DFT-r2SCAN gives IrNiScY (F-43m) an average Bader volume per Y atom of 13.8 Å3, an average Bader volume per Sc atom of 10.8 Å3, an average Bader volume per Ni atom of 18.7 Å3 and an average Bader volume per Ir atom of 28.3 Å3.

r²SCAN+rVV10 gives MgSe (Pm-3n) an average Bader volume per Mg atom of 7.1 Å3 and an average Bader volume per Se atom of 49.5 Å3.

DFT-r2SCAN gives Sc2PTe (P63/mmc) an average Bader volume per Sc atom of 11.3 Å3, an average Bader volume per P atom of 28.9 Å3 and an average Bader volume per Te atom of 35.7 Å3.

r²SCAN+U+rVV10 gives Mn3Rb6Br14 (P3) an average Bader volume per Rb atom of 28.4 Å3, an average Bader volume per Mn atom of 13.2 Å3 and an average Bader volume per Br atom of 42.3 Å3.

DFT-r2SCAN predicts that Ni10DySi2 (P4/nmm) has an average Bader volume per Dy atom of 14.2 Å3, an average Bader volume per Ni atom of 11.6 Å3 and an average Bader volume per Si atom of 10.9 Å3.

DFT-r2SCAN predicts that Ca2Mg3Ni2 (C2/m) has an average Bader volume per Ca atom of 15.8 Å3, an average Bader volume per Mg atom of 12.8 Å3 and an average Bader volume per Ni atom of 40.0 Å3.

DFT-r2SCAN predicts that CuRu4Y5 (P4/mmm) has an average Bader volume per Y atom of 14.8 Å3, an average Bader volume per Ru atom of 25.2 Å3 and an average Bader volume per Cu atom of 23.3 Å3.

DFT-r2SCAN gives Cu3PdCa2Sb4 (P-4m2) an average Bader volume per Ca atom of 15.2 Å3, an average Bader volume per Pd atom of 21.8 Å3, an average Bader volume per Cu atom of 16.8 Å3 and an average Bader volume per Sb atom of 28.8 Å3.

DFT-r2SCAN predicts that Al2Ag3Ba (Cmcm) has an average Bader volume per Ba atom of 28.7 Å3, an average Bader volume per Ag atom of 26.5 Å3 and an average Bader volume per Al atom of 13.1 Å3.

DFT-r2SCAN gives Li3AgN4O12 (R32) an average Bader volume per Li atom of 3.2 Å3, an average Bader volume per Ag atom of 17.7 Å3, an average Bader volume per N atom of 5.4 Å3 and an average Bader volume per O atom of 13.4 Å3.

DFT-r2SCAN gives PtZn2O4 (P4322) an average Bader volume per Zn atom of 9.8 Å3, an average Bader volume per Pt atom of 12.3 Å3 and an average Bader volume per O atom of 11.5 Å3.

r²SCAN+rVV10 predicts that CdBaI4 (I41/amd) has an average Bader volume per Ba atom of 28.9 Å3, an average Bader volume per Cd atom of 22.7 Å3 and an average Bader volume per I atom of 54.1 Å3.

DFT-r2SCAN predicts that Ca8Au2N3 (C2/m) has an average Bader volume per Ca atom of 16.0 Å3, an average Bader volume per Au atom of 58.8 Å3 and an average Bader volume per N atom of 22.6 Å3.

r²SCAN+U+rVV10 predicts that Tl2FeSnCl6 (P-1) has an average Bader volume per Tl atom of 32.3 Å3, an average Bader volume per Fe atom of 10.8 Å3, an average Bader volume per Sn atom of 21.0 Å3 and an average Bader volume per Cl atom of 29.3 Å3.

DFT-r2SCAN predicts that SrNi2Al9 (P6/mmm) has an average Bader volume per Sr atom of 20.6 Å3, an average Bader volume per Ni atom of 32.2 Å3 and an average Bader volume per Al atom of 13.9 Å3.

DFT-r2SCAN gives Rh6Ti3Hf (P21/m) an average Bader volume per Hf atom of 12.9 Å3, an average Bader volume per Ti atom of 9.1 Å3 and an average Bader volume per Rh atom of 18.2 Å3.

DFT-r2SCAN predicts that SnRh2Ca (Fm-3m) has an average Bader volume per Ca atom of 11.0 Å3, an average Bader volume per Rh atom of 20.1 Å3 and an average Bader volume per Sn atom of 18.6 Å3.

DFT-r2SCAN predicts that Ag2H2P2O7 (Fddd) has an average Bader volume per Ag atom of 19.1 Å3, an average Bader volume per H atom of 1.1 Å3, an average Bader volume per P atom of 2.9 Å3 and an average Bader volume per O atom of 14.7 Å3.

r²SCAN+rVV10 gives C11H12O2 (P-1) an average Bader volume per C atom of 9.2 Å3, an average Bader volume per H atom of 6.1 Å3 and an average Bader volume per O atom of 16.1 Å3.

DFT-r2SCAN gives AlRu2Ge (P4/mmm) an average Bader volume per Ru atom of 18.1 Å3, an average Bader volume per Al atom of 4.7 Å3 and an average Bader volume per Ge atom of 12.2 Å3.

r²SCAN+U predicts that Al2CuSi2O7F2 (Pnma) has an average Bader volume per Cu atom of 11.7 Å3, an average Bader volume per Al atom of 3.1 Å3, an average Bader volume per Si atom of 2.8 Å3, an average Bader volume per O atom of 14.4 Å3 and an average Bader volume per F atom of 12.1 Å3.

r²SCAN+rVV10 predicts that CsMnZrSe3 (Cmcm) has an average Bader volume per Cs atom of 35.9 Å3, an average Bader volume per Mn atom of 13.6 Å3, an average Bader volume per Zr atom of 14.5 Å3 and an average Bader volume per Se atom of 33.6 Å3.

r²SCAN+rVV10 gives C14H15NO2S2 (P21) an average Bader volume per C atom of 11.3 Å3, an average Bader volume per H atom of 6.5 Å3, an average Bader volume per O atom of 18.5 Å3, an average Bader volume per N atom of 16.2 Å3 and an average Bader volume per S atom of 12.2 Å3.

r²SCAN+rVV10 predicts that C19H6F6O6 (P21) has an average Bader volume per C atom of 8.2 Å3, an average Bader volume per H atom of 5.9 Å3, an average Bader volume per O atom of 18.3 Å3 and an average Bader volume per F atom of 14.0 Å3.

DFT-r2SCAN gives MnW5 (Cmmm) an average Bader volume per W atom of 16.2 Å3 and an average Bader volume per Mn atom of 11.5 Å3.

r²SCAN+U predicts that UNaCs2Cl6 (Fm-3m) has an average Bader volume per Cs atom of 41.3 Å3, an average Bader volume per Na atom of 8.8 Å3, an average Bader volume per U atom of 21.2 Å3 and an average Bader volume per Cl atom of 36.0 Å3.

DFT-r2SCAN predicts that Sn3CuTi5 (P63/mcm) has an average Bader volume per Ti atom of 12.2 Å3, an average Bader volume per Cu atom of 17.3 Å3 and an average Bader volume per Sn atom of 27.5 Å3.

r²SCAN+rVV10 predicts that HgC4N2H4Br2 (C2/m) has an average Bader volume per Hg atom of 20.1 Å3, an average Bader volume per C atom of 10.0 Å3, an average Bader volume per N atom of 14.0 Å3, an average Bader volume per H atom of 5.8 Å3 and an average Bader volume per Br atom of 36.0 Å3.

DFT-r2SCAN gives Ir2Fe (Cmcm) an average Bader volume per Fe atom of 9.5 Å3 and an average Bader volume per Ir atom of 15.6 Å3.

DFT-r2SCAN gives ScCeS3 (Cmcm) an average Bader volume per Ce atom of 19.5 Å3, an average Bader volume per Sc atom of 10.1 Å3 and an average Bader volume per S atom of 26.6 Å3.

DFT-r2SCAN predicts that Ga2O3 (P63/mmc) has an average Bader volume per Ga atom of 7.5 Å3 and an average Bader volume per O atom of 12.0 Å3.

DFT-r2SCAN gives InZn2Y6 (Immm) an average Bader volume per Y atom of 23.1 Å3, an average Bader volume per Zn atom of 31.3 Å3 and an average Bader volume per In atom of 47.6 Å3.